MACE-MPA-0 (machine-learned potential) run on RuCuTi2 (P4/mmm, #123), lattice fixed to that of RuCuAl2 finished: frequency of the lowest Γ-point optical mode (negative values denote imaginary frequencies) = 156.0 cm⁻¹
DFT (PBEsol) run on Sc3AlN4 (P-6m2, #187) finished: frequency of the lowest Γ-point optical mode (negative values denote imaginary frequencies) = 189.8 cm⁻¹, lattice thermal conductivity at 300 K, averaged over x, y and z = 26.35 W/mK, phonon thermal conductivity perpendicular to the c-axis at 300 K = 19.87 W/mK, c-axis lattice thermal conductivity at 300 K = 39.32 W/mK, average κ_L at 300 K (isotopically pure) = 26.35 W/mK
PW91 run on TiCuAl2 (P4/mmm, #123) finished: frequency of the lowest Γ-point optical mode (negative values denote imaginary frequencies) = 173.8 cm⁻¹
DFT (PBE) run on Ca2ZnN2 (I4/mmm, #139), pressurized to 4 GPa finished: frequency of the lowest Γ-point optical mode (negative values denote imaginary frequencies) = 158.4 cm⁻¹